First-principles data

We ran PBEsol ΔSCF on r2SCAN+rVV10 geometries on a Cl atom (bonded to 3 Ru of the surface) of reacted Cl2 (split into 2 × Cl (on Ru)) on (0001) surface of ruthenium with every fcc hollow occupied by one hydrogen atom (0.99 nm⁻² coverage) (remark: not checked against measurements; other products may be lower) and found that its Cl 2p3/2 core-level shift vs. Cl-bonded Cl in gaseous Cl2 (adsorbate-free surface work function added to the binding energy) is -4.11 eV. When a Cl atom (in Cl4Ta; bonded to Ta, and to Ti of the surface; Cl-Ta 2.53 Å, Cl-surface Ti 2.90 Å) of reacted TaCl5 (split into Cl4Ta (on Si and Ti) and Cl (on Ti)) on bare C54-phase TiSi2(001) (0.64 nm⁻² coverage) is calculated with PBEsol ΔSCF on r2SCAN+rVV10 geometries (remark: not checked against measurements; the thin slab distorts; the surface is metastable, as it has a lower form; other products may be lower), the ΔEB(Cl 2p3/2) vs. the mean for inequivalent Ta-bound Cl in TaCl5(g) after adding the work function Φ of the adsorbate-free surface is -3.24 eV. When a Cl atom (in Cl3Hf; bonded to Hf; one of 3 alike) of reacted HfCl4 (split into Cl3Hf (on O) and Cl (on Si)) on dehydrated a-SiO2 surface carrying free OH groups (1.4 per nm²) alongside strained, exposed Si atoms (0.69 nm⁻² coverage) is calculated with HSE06 ΔSCF on r2SCAN+rVV10 geometries (remark: not checked against measurements; one small patch, and a learned potential made the glass; the surface is metastable, as it has a lower form; other products may be lower), the chemical shift ΔEb of the chlorine 2p3/2 binding energy relative to chlorine bonded to hafnium in HfCl4 vapour is -0.73 eV. When a Cl atom (bonded to Zr; accepting an H bond from O; one of 4 alike) of intact adsorbed ZrCl4 on surface-hydroxylated (0001) α-Al2O3 (areal density of bridging OH = 15.3 nm⁻²) (0.73 nm⁻² coverage) is calculated with r2SCAN ΔSCF on r2SCAN+rVV10 geometries (remark: not checked against measurements), the chemical shift ΔEb of the chlorine 2p3/2 binding energy relative to chlorine bonded to zirconium in ZrCl4 vapour is -3.91 eV, the initial-state contribution to the Cl 2p3/2 core-level shift relative to Cl bonded to Zr in gas-phase ZrCl4 is -3.00 eV and the Cl 2p3/2 BE shift due to final-state effects, referenced to Cl bound to Zr in ZrCl4 vapor is -0.91 eV. When a Cl atom (bonded to B, and to Al of the surface; one of 2 alike) of intact adsorbed BCl3 on clean NiAl(110) surface (1.08 nm⁻² coverage) is calculated with r2SCAN ΔSCF on r2SCAN+rVV10 geometries (remark: not checked against measurements), the Cl 2p3/2 CLS vs. B-bonded Cl in gas-phase BCl3 (WF of the adsorbate-free surface added) is -3.02 eV, the initial-state contribution to the Cl 2p3/2 core-level shift relative to Cl bonded to B in gas-phase BCl3, with the work function of the adsorbate-free surface added is -0.06 eV and the electronic relaxation part of the work-function-corrected chlorine 2p3/2 XPS shift vs. Cl attached to B in BCl3 vapour (Φ of the adsorbate-free surface added) is -2.96 eV. We ran PBEsol ΔSCF on r2SCAN+rVV10 geometries on a Cl atom (bonded to Mo) of intact adsorbed MoO2Cl2 on uncovered (111) face of rhodium (1.01 nm⁻² coverage) (remark: not checked against measurements; at best metastable, as a reacted form is lower; a charge-transfer final state, so the main line may lie higher) and found that its Cl 2p3/2 CLS vs. Mo-bonded Cl in gas-phase MoO2Cl2 (WF of the adsorbate-free surface added) is -3.58 eV. When a Cl atom (in Cl3Ti; bonded to Ti, and to 2 Mo of the surface; Cl-Ti 2.46 Å, Cl-surface Mo 2.56 to 2.87 Å) of the adsorbed product of the step TiCl4 → TiCl3* + Cl* on uncovered (110) face of molybdenum (0.89 nm⁻² coverage) is calculated with r2SCAN ΔSCF on r2SCAN+rVV10 geometries (remark: not checked against measurements; the product may have lower forms), the Cl 2p3/2 CLS vs. Ti-bonded Cl in gas-phase TiCl4 (WF of the adsorbate-free surface added) is -2.12 eV, the initial-state contribution to the Cl 2p3/2 core-level shift relative to Cl bonded to Ti in gas-phase TiCl4, with the work function of the adsorbate-free surface added is 0.42 eV and the electronic relaxation part of the work-function-corrected chlorine 2p3/2 XPS shift vs. Cl attached to Ti in TiCl4 vapour (Φ of the adsorbate-free surface added) is -2.54 eV. We ran RPBE ΔSCF on r2SCAN+rVV10 geometries on a Cl atom (bonded to Hf) of intact adsorbed HfCl4 on bare NiSi (010) substrate (Pnma axes, b < a, c) (0.89 nm⁻² coverage) (remark: not checked against measurements; the thin slab distorts; the surface is metastable, as it has a lower form) and found that its Cl 2p3/2 CLS vs. Hf-bonded Cl in gas-phase HfCl4 (WF of the adsorbate-free surface added) is -2.67 eV. When a Cl atom (bonded to Si of the surface) of reacted SiCl4 (split into Cl3Si (on Si) and Cl (on Si)) on bare Si(100), with buckled dimers (p(2×2)) (coverage 0.85 per nm²) is calculated with HSE06 ΔSCF on r2SCAN+rVV10 geometries (remark: not checked against measurements; other products may be lower), the chemical shift ΔEb of the chlorine 2p3/2 binding energy relative to chlorine bonded to silicon in SiCl4 vapour is -2.79 eV. When a Cl atom (bonded to Zn, and to Zn of the surface) of intact adsorbed ZnCl2 on OH-terminated amorphous InGaZnO4 (6.9 OH nm⁻²) (0.86 nm⁻² coverage) is calculated with HSE06 ΔSCF on r2SCAN+rVV10 geometries (remark: not checked against measurements; one small patch, and a learned potential made the glass; the surface is metastable, as it has a lower form; a bond of the surface opens), the chemical shift ΔEb of the chlorine 2p3/2 binding energy relative to chlorine bonded to zinc in ZnCl2 vapour is -2.06 eV. We ran PBEsol ΔSCF on r2SCAN+rVV10 geometries on a Cl atom (bonded to Si; accepting an H bond from O) of intact adsorbed SiCl4 on (-111)-oriented monoclinic HfO2 after surface hydroxylation (2.3 × 10¹⁴ terminal and 2.3 × 10¹⁴ bridging OH groups/cm²) (0.76 nm⁻² coverage) (remark: not checked against measurements; at best metastable, as a reacted form is lower) and found that its chemical shift ΔEb of the chlorine 2p3/2 binding energy relative to chlorine bonded to silicon in SiCl4 vapour is -2.48 eV. When a Cl atom (in C3H7Cl2Si; bonded to Si, and to Zr of the surface; Cl-Si 2.25 Å, Cl-surface Zr 2.73 Å) of reacted Si(nPr)Cl3 (split into C3H7Cl2Si (on O and Zr) and Cl (on Zr)) on hydroxyl-covered monoclinic ZrO2(-111) with a bridging OH density of 4.5 × 10¹⁴ cm⁻² (0.75 nm⁻² coverage) is calculated with r2SCAN ΔSCF on r2SCAN+rVV10 geometries (remark: not checked against measurements; other products may be lower), the core-level Cl 2p3/2 binding-energy shift (relative to Cl bonded to Si in gaseous Si(nPr)Cl3) is -2.26 eV, the initial-state part of the Cl 2p3/2 shift (relative to Cl bonded to Si in gaseous Si(nPr)Cl3) is -0.70 eV and the final-state (screening) part of the Cl 2p3/2 shift (relative to Cl bonded to Si in gaseous Si(nPr)Cl3) is -1.56 eV. We ran r2SCAN ΔSCF on r2SCAN+rVV10 geometries on a Cl atom (in Cl3Si; bonded to Si; Cl-Si 1.98 Å; one of 2 alike) of reacted SiCl4 (split into Cl3Si (on F) and Cl (on Al)) on AlN (0001) face with adsorbed fluorine (F/top-layer Al atomic ratio = 0.75) (1.00 nm⁻² coverage) (remark: not checked against measurements; the slab has an unscreened polarization field; other products may be lower) and found that its chemical shift ΔEb of the chlorine 2p3/2 binding energy relative to chlorine bonded to silicon in SiCl4 vapour is 0.12 eV, its initial-state contribution to the Cl 2p3/2 core-level shift relative to Cl bonded to Si in gas-phase SiCl4 is 0.93 eV and its Cl 2p3/2 BE shift due to final-state effects, referenced to Cl bound to Si in SiCl4 vapor is -0.81 eV. We ran RPBE ΔSCF on r2SCAN+rVV10 geometries on a Cl atom (bonded to 3 Ir of the surface) of the adsorbed product of the step MoO2Cl2 → MoO2Cl* + Cl* on bare Ir(111) (coverage 0.98 per nm²) (remark: not checked against measurements; the product may have lower forms) and found that its Cl 2p3/2 CLS vs. Mo-bonded Cl in gas-phase MoO2Cl2 (WF of the adsorbate-free surface added) is -2.27 eV. When a Cl atom (in ClH2Si; bonded to Si, and to Ti of the surface) of reacted SiH2Cl2 (split into ClH2Si (on Ti) and Cl (on Ti)) on clean TiN(100) surface (0.86 nm⁻² coverage) is calculated with PBEsol ΔSCF on r2SCAN+rVV10 geometries (remark: not checked against measurements; other products may be lower), the Cl 2p3/2 CLS vs. Si-bonded Cl in gas-phase SiH2Cl2 (WF of the adsorbate-free surface added) is -4.06 eV. When a Cl atom (bonded to Si; Cl-Si 2.04 Å; one of 4 alike) of intact adsorbed Si2Cl6 on β-Si3N4 (0001) with surface densities of 6.0 nm⁻² for NH2 and 6.0 nm⁻² for NH (0.67 nm⁻² coverage) is calculated with HSE06 ΔSCF on r2SCAN+rVV10 geometries (remark: not checked against measurements), the chemical shift ΔEb of the chlorine 2p3/2 binding energy relative to chlorine bonded to silicon in Si2Cl6 vapour is -2.55 eV. When a Cl atom (in Al2Cl5; bonded to Al, and to Cu of the surface; one of 2 alike) of reacted Al2Cl6 (split into Al2Cl5 (on Cu) and Cl (on Cu)) on uncovered (111) face of copper (1.14 nm⁻² coverage) is calculated with PBEsol ΔSCF on r2SCAN+rVV10 geometries (remark: not checked against measurements; other products may be lower), the Cl 2p3/2 CLS vs. Al-bonded Cl in gas-phase Al2Cl6 (WF of the adsorbate-free surface added) is -2.71 eV. When a Cl atom (in Cl3Hf; bonded to Hf; Cl-Hf 2.28 Å) of the adsorbed product of the step HfCl4 → HfCl3* + Cl* on clean InP(110) surface (0.68 nm⁻² coverage) is calculated with HSE06 ΔSCF on r2SCAN+rVV10 geometries (remark: not checked against measurements; the product may have lower forms), the chemical shift ΔEb of the chlorine 2p3/2 binding energy relative to chlorine bonded to hafnium in HfCl4 vapour is -1.43 eV. When a Cl atom (bonded to Mo) of intact adsorbed MoO2Cl2 on uncovered (0001) face of cobalt (1.19 nm⁻² coverage) is calculated with r2SCAN ΔSCF on r2SCAN+rVV10 geometries (remark: not checked against measurements; partly dissociated, with a bond stretched by over 18%; at best metastable, as a reacted form is lower), the Cl 2p3/2 CLS vs. Mo-bonded Cl in gas-phase MoO2Cl2 (WF of the adsorbate-free surface added) is -3.63 eV, the initial-state contribution to the Cl 2p3/2 core-level shift relative to Cl bonded to Mo in gas-phase MoO2Cl2, with the work function of the adsorbate-free surface added is -1.13 eV and the electronic relaxation part of the work-function-corrected chlorine 2p3/2 XPS shift vs. Cl attached to Mo in MoO2Cl2 vapour (Φ of the adsorbate-free surface added) is -2.50 eV.